We ran PBEsol on the (11-20) BaCaZn<sub>2</sub>Sn<sub>2</sub> surface [P-3m1] (9.3 Å thick film) and found that its E<sub>surf</sub> is 0.71 J m-2.
We ran MACE-MPA-0 (machine-learned potential) on the (110) Sc<sub>2</sub>RuBi surface [P4/mmm] (9.2 Å thick film) and found that its E<sub>surf</sub> is 1.01 J m-2.
We ran HSE06 on the (001) surface of Ca2NbN3 [C2/c] (10.5 Å film) and found that its E<sub>surf</sub> is 1.37 J m-2.
When the (101) surface of CaLa4N4 [I4/m] (8.9 Å film) is calculated with PET-OMat-S (machine-learned potential), the E<sub>surf</sub> is 0.41 J m-2.
We ran WC on the (110) BaAu<sub>2</sub>Si surface [I4<sub>1</sub>/amd] (9.4 Å thick film) (remark: doubtful: it includes the strain energy of another functional's geometry) and found that its E<sub>surf</sub> is 0.45 J m-2.
When the (010) PdIn<sub>2</sub> surface [Fddd] (7.4 Å thick film) is calculated with HSE06 (remark: doubtful: it includes the strain energy of another functional's geometry), the E<sub>surf</sub> is 0.79 J m-2.
We ran MACE-MPA-0+D3(BJ) (machine-learned potential) on the (010) BaCuBiSe<sub>3</sub> surface [P2<sub>1</sub>/m] (10.4 Å thick film) and found that its E<sub>surf</sub> is 0.67 J m-2.
We ran MS-B86bl on the (100) Pt<sub>3</sub>In surface [I4/mmm] (8.1 Å thick film) (remark: doubtful: it includes the strain energy of another functional's geometry) and found that its E<sub>surf</sub> is 1.54 J m-2.